First-principles data

parallel bilayer of WSi2N4 in AbBcBbA AbBcBbA stacking, ε_xx = ε_yy = +2%, atomic planes listed from the bottom, A/B/C for anions and a/b/c for cations
functional: LDA
remark: not checked against measurements
total energy relative to AbBcBbA BcCaCcB stacking: 49.38 meV per unit cell
vertical separation between the closest atomic planes of neighboring layers: 3.663 Å

a bilayer of MoSiGeN4 (N-Ge-N-Mo-N-Si-N from the bottom) on WSi2N4 midway between AbBcBbA BcCaCcB and AbBcBbA CaAbAaC stacking, sites lettered from the bottom, anions in capitals, strained to a common lattice
functional: rev-vdW-DF2
remark: not checked against measurements
total energy relative to AbBcBbA BcCaCcB stacking: 14.17 meV per unit cell
vertical separation between the closest atomic planes of neighboring layers: 3.031 Å
ΔV (top vacuum − bottom vacuum): 573.2 mV